First-principles data

According to r2SCAN+rVV10, β-Mg$_3$As$_2$ has a theoretical density of 3.52 g/cm3, an energy relative to the most stable decomposition products of 20 meV per atom and a cohesive energy per atom of 3.07 eV atom⁻¹. Experimentally, Mg3As2 (cubic, Ia-3) has a density of 3.148 g/cm³ (298 K).
According to r2SCAN, Nb$_2$CuAl$_3$ intermetallic [R-3m, rhombohedral] has a theoretical density of 6.06 g/cm3, an energy relative to the most stable decomposition products of -78 meV per atom, a cohesive energy per atom of 5.07 eV atom⁻¹ and an electronic density of states at the Fermi level N(E$_F$) of 0.10 per eV per atom.
According to r2SCAN+rVV10, the hafnium copper germanide Hf$_3$Cu$_2$Ge$_3$ [Cmcm, orthorhombic] has a theoretical density of 11.29 g/cm3, an energy relative to the most stable decomposition products of 26 meV per atom, a cohesive energy per atom of 5.65 eV atom⁻¹ and an electronic density of states at the Fermi level N(E$_F$) of 0.43 per eV per atom.
At the r2SCAN level, the manganese iridium oxide MnIrO$_4$ [I4$_1$md, tetragonal] shows a theoretical density of 8.66 g/cm3, an energy relative to the most stable decomposition products of 18 meV per atom and a cohesive energy per atom of 5.08 eV atom⁻¹.